Q: What does SCAN+rVV10 give for Y2AuMg in Fm-3m?
A: The density of states within about 0.2 eV of the Fermi energy is 0.676 states/eV per atom and the mean magnitude of the group velocity on the Fermi surface is 4.170 10⁵ m/s.

Task: estimate the RPA@r2SCAN result for Au₂PSe in R3̄m, rhombohedral.
Answer: E_f 0.24 eV atom⁻¹

Task: estimate the GGA-PBEsol result for HgInAs in C2/m, monoclinic (on the lattice of HgInSb).
Answer: calculated band gap 0.00 eV

Q: What does r2SCAN+D3(BJ) give for C₁₂H₁₆Cl₂AuN₄O₂ in P1̄, triclinic (at 2 GPa)?
A: The unit-cell parameter a is 3.566 Å, the b is 7.716 Å, the cell length c is 12.21 Å, the D_calc is 2.584 g/cm^3, the ⟨dNN⟩ is 1.240 Å and the shortest Cl nearest-neighbour distance is 2.515 Å.

Task: estimate the r²SCAN result for Ba₅SrTi₄O₁₄ in Amm2, orthorhombic (at 1.5 GPa).
Answer: electron effective mass m* 0.67 m₀

Q: What does PBEsol+D3(BJ) give for Te2AsPCl2 in Cm?
A: The electron effective mass m* is 0.28 m₀.

Q: What does GGA-PBEsol give for NbTa₅Mo₆ in Immm, orthorhombic (at 6 GPa)?
A: The density of states within about 0.4 eV of the Fermi energy is 0.676 states/eV per atom.

Task: estimate the PBEsol+SOC result for BaYMn₄P₄ in P4/mmm, tetragonal (at 4.5 GPa).
Answer: density of states within about 0.2 eV of the Fermi energy 0.735 states/eV per atom, highest spin magnetic moment among all atomic sites 1.320 Bohr magnetons and maximum absolute local orbital moment 0.014 Bohr magnetons

Task: estimate the r²SCAN result for GaAs (gallium monoarsenide) in P6₃/mmc, hexagonal.
Answer: bulk elastic modulus 80 GPa
In experiments on GaAs (phase not stated), the bulk modulus is 76.9 GPa (77 K).

Task: estimate the r²SCAN result for In₂GaP₂As in Immm, orthorhombic.
Answer: E_f -0.06 eV atom⁻¹

Q: What does MACE-MPA-0 (machine-learned potential) give for Sc₂FeCo₃ in R3̄m, rhombohedral?
A: The average volume per atom is 13.9 Å³/atom.

Q: What does GGA-PBEsol give for LaTiNbO₆ in P3̄1c, trigonal?
A: The VRH shear modulus G is 53.99 GPa, the polycrystalline Young's modulus (Hill) is 144.2 GPa, the C11 is 273.5 GPa, the C12 is 139.8 GPa and the C13 is 96.82 GPa.

Q: What does PBEsol+DMFT give for MoSbO5 in C2/c (at 4 GPa)?
A: The max. long-lived d moment (PM state) is 0.400 Bohr magnetons, the largest instantaneous d-electron local moment is 1.615 Bohr magnetons and the quasiparticle mass renormalization is 1.983.

Task: estimate the MACE-MPA-0 (machine-learned potential) result for CoCu3 in I4/mmm.
Answer: lowest zone-center optical phonon frequency (negative if imaginary) 157.0 cm-1

Q: What does r²SCAN give for Ta₃WB₃ in R3m, rhombohedral (+2.25% uniaxial strain along [0001])?
A: The average volume per atom is 13.0 Å³/atom.

Q: What does PET-OMat-S (machine-learned potential) give for Ga7N2P5 in I-4m2?
A: The C44 is 72.20 GPa, the Voigt-Reuss-Hill Poisson ratio ν_VRH is 0.232, the Vickers hardness (empirical model) is 8.862 GPa, the isotropic aggregate VP is 6.157 km/s, the isotropic aggregate VS is 3.636 km/s and the Debye temperature (elastic) is 458.3 K.